Computed values

BeMg3S2Se2 (R3m)
functional: r2SCAN
elastic constant C33: 118.9 GPa
elastic constant C44: 17.32 GPa
Poisson's ratio (Hill average): 0.336
longitudinal speed of sound in a polycrystal: 5.630 km/s
transverse speed of sound in a polycrystal: 2.800 km/s
elastic Debye temperature: 333.2 K

Na3VSSe3 (R3m)
functional: r2SCAN
shear modulus (Hill average): 3.16 GPa
Young's modulus (Hill average): 8.44 GPa
elastic constant C11: 12.00 GPa
elastic constant C12: 4.96 GPa
elastic constant C13: 8.00 GPa